When InSbO4 in Cmmm is calculated with SG4, the compression modulus is 174 GPa.
We ran GGA-PBEsol on ordered Rb0.5Na2.5As in No. 156 and found that its compression modulus is 17 GPa.
We ran GGA-PBEsol on TaW2 intermetallic in No. 194 and found that its compression modulus is 269 GPa.
When cadmium mercury zinc sulfide (Cd2Hg3ZnS6) in No. 8 is calculated with Stillinger-Weber (force field), the compression modulus is 66 GPa.
When A15 PdV3 is calculated with GGA-PBEsol, the compression modulus is 216 GPa.
When AsScTe in No. 129 is calculated with r2SCAN meta-GGA, the compression modulus is 71 GPa.
When FePt2Ga in P4/mmm is calculated with PET-OMat-S (machine-learned potential), the compression modulus is 137 GPa.
We ran r2SCAN meta-GGA on MgCdCu3Sn intermetallic in No. 186 (in the MgCdCu3Ga lattice) and found that its compression modulus is 156 GPa.
We ran SevenNet-0+D3(BJ) (machine-learned potential) on NpI3 in P63/m and found that its compression modulus is 26 GPa.
We ran MACE-MPA-0 (machine-learned potential) on Y6In3O2 in I4/mmm and found that its compression modulus is 57 GPa.
We ran PET-MAD-S 1.6 (machine-learned potential) on Sc2AuAl3 in P3m1 and found that its compression modulus is 80 GPa.
We ran MACE-MPA-0 (machine-learned potential) on potassium iron tantalum oxide (KFeTa2O6) in No. 225 (remark: not the ground state) and found that its compression modulus is 187 GPa.